Computed values

* amorphous InGaZnO4 of low density (5.24 g/cm³), Ga atom (bonded to 4 O; 2.70 Å from the defect) at an O vacancy holding one H (charge +1; as H on metal; the missing O was bonded to 2 Ga and 1 Zn; nearest metals Ga at 1.8 Å, Zn at 2.0 Å, Ga at 2.7 Å, Zn at 3.1 Å and Zn at 3.6 Å): HSE06 on r2SCAN geometries (remark: such values missed their lab check; a learned potential made the glass) ⁷¹Ga NMR quadrupolar coupling parameter C_Q 32.3 MHz